When PICl6 [P-421m] (under an applied pressure of 2 GPa) is calculated with HSE06+D3, the relative volume change is -15.78 %.